Computed values

* Cu2HgSnSTe3 in No. 8, ε = +3% along [010], all other strain components zero: DFT-LDA density of states within about 0.2 eV of the Fermi energy 0.067 states/eV per atom
* InGa4Al2As7 in No. 160: MACE-MPA-0 (machine-learned potential) G_VRH 29.51 GPa, modulus of elasticity (Hill average) 76.90 GPa, c11 114.0 GPa, c12 45.09 GPa, c13 36.10 GPa, c33 123.5 GPa
* kesterite-type Cu2ZnGeTe4: r2SCAN meta-GGA average volume per atom 27.2 Å^3/atom
* GeSiO4 in No. 43, ε = +3% along [001], all other strain components zero: DFT (PBEsol) direction-averaged hole mass mh (harmonic mean) 2.743 mₑ, strain energy per atom 5.661 meV per atom, σ_uniaxial (tensile > 0) 4.132 GPa
* Ni3C in No. 182, +2.25% biaxial (10-10) strain at constant perpendicular cell length: HSE06 hybrid DFT calculated E_gap 0.00 eV
* NaAgPbSe2 in No. 13: DFT (PBEsol) heat of formation -0.48 eV per atom
* FeGaSi in C2/m: DFT (PBEsol) calculated E_gap 0.00 eV
* Sr3BiO6 in R-3, -0.5% uniaxial strain along [0001]: r2SCAN meta-GGA avg. transverse strain εT 0.100 %